Computed values

* ordered Si₀.₅Ge₀.₅ (Pnnm): PET-OMat-S (machine-learned potential) energy of formation 0.02 eV/atom
* C3 Si2 Ti1 (Pmm2), on the lattice of ZrSi2C3: HLE17 calculated smallest direct gap 1.634 eV
* H1 Se2 Ta1 (R3m): PET-OMAD-S+D3(BJ) (machine-learned potential) volume 15.5 Å³/atom
* Mg2HgZn3O6 (P3m1): SevenNet-l3i5 (machine-learned potential) shear modulus (Hill average) 34.86 GPa, Young's modulus (Hill average) 94.66 GPa, elastic constant C11 167.0 GPa, elastic constant C12 84.79 GPa, elastic constant C13 71.77 GPa, elastic constant C33 210.6 GPa
* La1 Li1 S1 Te1 (R3̄m), +0.75% biaxial strain in the (10-10) plane: HSE06 volume 27.8 Å³/atom
* ordered CaS₀.₇₅Se₀.₂₅ (P4/mmm), at 0.5 GPa: r²SCAN (remark: without LO-TO splitting) top optical phonon 288 cm-1
* Ge3 Si1 V1 W1 (Amm2): PBEsol density of states within about 0.2 eV of the Fermi level 0.363 states/eV per atom, shear modulus (Hill average) 143.0 GPa, Young's modulus (Hill average) 338.7 GPa, Drude plasma energy (mean over directions) 3.750 eV, resistivity times mean free path, ρλ (mean over directions) 16.58 10⁻¹⁶ Ω m², Poisson's ratio (Hill average) 0.184
* Cd1 P1 Sb1 (P3m1): optB88-vdW lowest optical phonon at the zone centre (negative if imaginary) 83.59 cm⁻¹
* Al1 Mn3 V2 (Cmmm), +0.8% uniaxial strain along [100]: r²SCAN (remark: doubtful) volume 13.8 Å³/atom
* Cs1 In1 Mo2 O8 (P3̄m1): HSE06 lowest optical phonon at the zone centre (negative if imaginary) 16.01 cm⁻¹
* Br1 La1 O2 Pb1 (I4mm): PBEsol elastic constant C13 17.43 GPa, elastic constant C33 28.10 GPa, elastic constant C44 15.35 GPa, Poisson's ratio (Hill average) 0.238, longitudinal speed of sound in a polycrystal 3.010 km/s, transverse speed of sound in a polycrystal 1.764 km/s
* Fe1 Hf1 S2 (P3̄1m): PET-OMat-S (machine-learned potential) (remark: not the ground state; doubtful: the cell and its end members may not have kept one structure) energy of mixing from HfS and FeS in the P63/mmc structure 5.299 meV/atom
* ordered PbS₀.₅Se₀.₅ (P4̄m2): PBEsol (remark: without LO-TO splitting) top optical phonon 215 cm-1
* Ag1 Cd2 Ga1 Se4 (I4̄2m): r²SCAN mean electron mass 0.10 m_e
* C3 Si2 (I4̄m2): MACE-MPA-0 (machine-learned potential) volume 9.6 Å³/atom
* Mg1 O6 Zn5 (P31m): PBEsol mean electron mass 0.18 m_e